Y3Se4 (space group C2/m); r2SCAN+rVV10; interband ε2 (3 eV) 1.8; interband ε2 (5 eV) 6.7
hexagonal Al9 La1 Rh2 (space group P6/mmm); r²SCAN; interband ε2 (3 eV) 17; interband ε2 (5 eV) 6.6